First-principles data

RPBE on r2SCAN geometries gives Sc solute in Nb₄N₃ [#139] (element-rich limits at μi = μi(pure element) or where a vacancy formation energy reaches zero, other compounds neglected) (remark: the same calculation in r2SCAN missed its lab check) an activation energy for Nb-vacancy-mediated diffusion at equilibrium under Nb-rich conditions, referenced to the most stable site of 4.72 eV and an activation energy for Nb-vacancy-mediated diffusion at equilibrium under N-rich conditions, referenced to the most stable site of 3.35 eV.